interstitial H in amorphous In-Ga-Zn oxide (In:Ga:Zn = 10:1:1), charge -1, as a hydroxyl whose O is bonded to Zn at 1.97 Å, In at 2.28 Å, In at 2.45 Å, with the next O 1.85 Å from H by r2SCAN (remark: a learned potential made the glass; this method's wavenumbers just missed their lab check) -> harmonic wavenumber of the O–H stretching mode 3210 cm-1, interatomic distance of the O–H bond 0.992 Å, Bader atomic charge of H 0.60 e
wurtzite GaN with Zn on 4.17% of the cation sites and Si on 4.17% of the cation sites, stress-free, one quasi-random Ga44Zn2Si2N48 cell, lowest unconstrained path found for polarization reversal in 48 formula units by HSE06 on r²SCAN+rVV10 geometries -> calculated band gap (at the transition state) 2.96 eV
amorphous InGaZnO4 of low density (5.24 g/cm³), In atom (bonded to 5 O; to 4 O without the defect; 3.27 Å from the defect) at an O vacancy holding one H (charge +1; as H on metal; the missing O was bonded to 1 In, 1 Ga and 1 Zn; nearest metals Ga at 1.5 Å, Zn at 2.4 Å, In at 3.3 Å, Zn at 3.4 Å and Zn at 3.4 Å) by r2SCAN (remark: not checked against measurements; a learned potential made the glass; without the cell's charged background, about 0.2 eV higher per unit of positive charge; with the core hole its sign may differ) -> ΔE_B(In 1s, initial state) with respect to the pristine-film In average 0.01 eV, In 1s BE shift (initial state only, same atom, defective minus pristine) 0.05 eV
initially clean wurtzite ZnO (10-10) with 1.5 O per nm² replaced by F at 2 F per O, 1.34 nm² cell by HSE06//r²SCAN+rVV10 -> energy of the slab's highest occupied electronic state, with the vacuum level at zero -7.18 eV, E_CBM − E_vac of the slab -4.62 eV
amorphous In-Ga-Zn oxide (In:Ga:Zn = 5:1:3), Ga atom (neighbours O at 1.80, 1.83 and 1.90 Å; H at 1.68 Å; nearest metal Zn at 3.16 Å; 1.68 Å from the defect) at an O vacancy holding one H (charge 0; as H on metal; the missing O was bonded to 2 In, 1 Ga and 1 Zn; nearest metals Ga at 2.0 Å, In at 2.1 Å, In at 2.2 Å, Zn at 2.4 Å and In at 3.4 Å) by r2SCAN (remark: a learned potential made the glass; this form is never the stable one in HSE06) -> local s spin magnetization inside the PAW sphere 0.005 electrons, on-site p spin magnetisation within the PAW radius 0.013 electrons, spin-up minus spin-down d occupation in the atom's PAW sphere 0.004 electrons
bare TiSi2 (001) substrate (C54 phase), surface Ti atom (bonded to 8 Si, and to N of the adsorbate; level with the adsorbate-free surface's top heavy atom) beside intact adsorbed pyridine, coverage 0.64 per nm² by PBEsol ΔSCF on r²SCAN+rVV10 geometries (remark: its lab check passed, but had no case like this; the thin slab distorts; the surface is metastable, as it has a lower form; its calibration, in a metal, may not carry over) -> Ti 2p3/2 core-level binding energy relative to E_F (calibrated against one experimental peak) 453.91 eV
amorphous In2O3, O atom (bonded to 3 In; 3.13 Å from the defect) at an O vacancy (charge 0; the missing O was bonded to 4 In; nearest metals In at 2.0 Å, In at 2.0 Å, In at 2.4 Å, In at 2.7 Å and In at 4.0 Å) by HSE06 on r²SCAN geometries (remark: such values missed their lab check; a learned potential made the glass; it may ionize in a larger cell) -> ¹⁷O quadrupolar coupling constant C_Q 2.74 MHz
β-Si3N4 in P63/m, Si on N's site next to interstitial O, charge 0, spin 1/2, on the N site with 3 Si at a mean 1.74 Å, about C1 symmetry, nucleus: N with 3 Si at 1.72 to 1.75 Å, 3.33 Å from the atom with the most spin by PBEsol on HSE06 geometries (remark: this charge is never the stable one) -> isotropic part of the nitrogen-14 hyperfine tensor 3.30 MHz, ¹⁴N dipolar HFCC A_dip (A∥ = A_iso + 2A_dip) 1.21 MHz, ¹⁴N nuclear quadrupole coupling constant -2.11 MHz, atomic spin population (Voronoi partitioning) 0.032 electrons
an isolated pair of neutral Mo and I atoms, lowest electronic state found, relative to the separate atoms by scalar-relativistic MP2 (remark: not checked against measurements) -> pair potential V(r) at r = 1.4 Å 54.20 eV, pair potential V(r) at r = 1.5 Å 35.51 eV, pair potential V(r) at r = 1.6 Å 23.04 eV, pair potential V(r) at r = 1.8 Å 8.447 eV, pair potential V(r) at r = 2 Å 1.594 eV, pair potential V(r) at r = 2.2 Å -1.463 eV
substitutional nitrogen impurity (N_O) in amorphous In-Ga-Zn-O of composition In:Ga:Zn = 3:1:2, at an O site originally bonded to In at 2.10 Å, In at 2.18 Å, In at 2.21 Å, In at 2.27 Å by HSE06 (relaxed in HSE06) (remark: a learned potential made the glass; not checked against measurements, and a related check on crystals missed; one site in one model) -> E_CBM - E(0/1−) 0.83 eV, E(0/1−) - E_VBM 1.36 eV
AlF* + H* → Al* + HF* on Al/Ni-terminated NiAl(110) by rev-vdW-DF2 (remark: this method missed its lab check; no saddle was found on the path; the top lies below the separated reactants or products) -> E_max(proposed path) − ΣE(separately adsorbed reactants) 2.31 eV
methylated amorphous SiO2 with 2.8 Si-CH3/nm² and 1.4 OH/nm² (model of SiOCH), tetrakis(dimethylamido)hafnium adsorbed on a full inhibitor layer of bis(dimethylamino)dimethylsilane (bound by SiMe2(NMe2)2 + H* → SiC4H12N* + C2H7N; 0.7 per nm²), 1.45 nm² cell by transition-state theory on r²SCAN+rVV10 (remark: not checked against measurements; one patch of a glass that a learned potential made; the slab may have a lower form; with estimated vibrations) -> Arrhenius activation energy of molecular desorption at 250 °C 0.70 eV, log10 of the desorption prefactor of the molecularly adsorbed species in s⁻¹ at 250 °C 19.1, decadic logarithm of the molecular desorption rate constant in s⁻¹ at 150 °C 10.7, decadic logarithm of the molecular desorption rate constant in s⁻¹ at 250 °C 12.3
clean (110) surface of molybdenum, benzotriazole adsorbed, 1.12 nm² cell by RPBE//r²SCAN+rVV10 (remark: not checked against measurements) -> ΔE_ads for the molecularly adsorbed state (negative = stable) -1.39 eV
copper (Cu) in #225, in tension along [221], other stresses relaxed by RPBE -> true stress at 10% tensile strain 3.79 GPa
monoclinic HfO2 in P21/c, Cr on Hf's site, charge +1, spin 1/2, about C1 symmetry, nucleus: Hf with 7 O at 2.05 to 2.28 Å, 3.32 Å from the atom with the most spin by HSE06 -> atomic spin population (Voronoi partitioning) 0.003 electrons, atomic d spin population ρ_d (PAW sphere) 0.002 electrons
reaction of NbI5 with N2H4 to form Nb(NH2NH)I4 and HI in the gas phase by PBE0-D3(BJ)//ωB97X-D3(BJ) (remark: the same calculation in ωB97M-V missed its lab check on transition metals' reaction enthalpies) -> ΔH_r(T = 298 K) -46.6 kJ mol⁻¹
SiFI₃* → SiFI₂* + I* on the Si-terminated Mo₃Si(110) surface by r²SCAN+rVV10//rev-vdW-DF2 (remark: the same calculation in rev-vdW-DF2 missed its lab check; the barrier may be too low, as DFT didn't follow the whole path) -> activation energy from the adsorbed reactant 0.17 eV, transition-state level on the energy profile, with the gas-phase reactant as zero -2.10 eV
gaseous OsF3, name: osmium trifluoride by ωB97M-V without VV10//ωB97X-D3(BJ) -> dipole moment 1.13 D
process TiHCl(g) + e⁻ → TiH(g) + Cl⁺(g) + 2e⁻ by CCSD(T)//ωB97X-D3(BJ) (remark: not checked against measurements) -> 0 K thermochemical limit for the reaction 17.91 eV
thermal-mode ALD Ru on Ru(0001) (precursor: RuF5, co-reactant: Si2H6), doses: 10 Pa for 2 s then 100 Pa for 10 s, with 5 s purges by a mean-field microkinetic model on r²SCAN+rVV10//rev-vdW-DF2 (worse than guessing on published processes) (remark: this model missed its lab check; some by-products' volatility is assumed; self-limited growth) -> net Ru atom uptake per ALD cycle at 300 °C 9.6 atoms/nm², net Ru atom uptake per ALD cycle at 400 °C 12 atoms/nm²
cluster of 4 Cu atoms on the 2×1-reconstructed Si(100) surface with one H adsorbed on each dimer atom, lowest form found, unreacted with the surface by rev-vdW-DF2 (remark: the same calculation in r2SCAN+rVV10 missed its lab check; an atom lies within the surface; rests on an intact structure that is metastable against reacting with the surface; a cluster changed between flat and heaped in this method; the flat form isn't level) -> E/atom above the bulk metal 1.22 eV, per-atom atomisation energy of the adsorbed cluster into gas-phase atoms, leaving the clean slab 2.38 eV, dissociation energy into adsorbed 2-atom and 2-atom clusters 0.75 eV
amorphous Al2O3 with 7.2 OH/nm², reaction Mo(CO)6 → Mo(CO)5* + CO at a full inhibitor layer of aniline (bound by aniline + OH* → C6H6N* + H2O; 4.5 per nm²), less one molecule per cell,, 1.11 nm² cell by HSE06-D3(BJ)//r²SCAN+rVV10 (remark: not checked against measurements; one patch of a glass that a learned potential made; the slab has a lower form) -> reaction energy with the products still adsorbed, referenced to the separated reactants 1.94 eV, E(separated products) − E(separated reactants) 2.10 eV
L10 ZnPt in #123, (100) top surface, current in that plane and perpendicular to [010], single crystal with fully diffuse surfaces by r²SCAN + a Boltzmann size-effect model (remark: not checked against measurements; its bulk resistivity comes from a calculation that missed its lab check) -> line resistivity at 295 K (5 nm CD, aspect ratio 1) 18.2 μΩ-cm, line resistivity at 295 K (10 nm CD, aspect ratio 1) 10.5 μΩ-cm, line resistivity at 295 K (20 nm CD, aspect ratio 1) 6.46 μΩ-cm
the transition state of the gas-phase ligand exchange TiF4 + SiCl4 → TiClF3 + SiCl3F, singlet path by ωB97X-D3(BJ) -> magnitude of the imaginary vibrational frequency 73 cm-1, total Hirshfeld charge of the reactant 1 fragment -0.02 e